First-principles data

| formula | space group | method | result |
|---|---|---|---|
| tetragonal BaPtPdIn2 | No. 129 | PBEsol | formation energy per atom -0.64 eV/atom |
| monoclinic Bi3SeS3 | No. 11 | PBEsol | V/N 28.0 Å³/atom |